DFT results

compound & system & theory & remark & shortest bond from adsorbate Ru to surface Ru [Å] & shortest bond from adsorbate C to surface Ru [Å] & shortest bond from adsorbate O to surface Ru [Å] & longest C-C bond length within the adsorbate [Å] & longest Ru-O bond length within the adsorbate [Å] & longest C-O bond length within the adsorbate [Å] \\
\hline
Ru(acac)2(CO)2 adsorbed on Ru(10-15) precovered with 5.9 O per nm² & 1.69 nm² cell, acac: acetylacetonate & rev-vdW-DF2 & the layer rearranges into a higher form than its reference, and a lower one may exist; the search may have missed a lower arrangement of the layer & 2.86 & 1.98 & 2.16 & 1.51 & 2.13 & 1.35 \\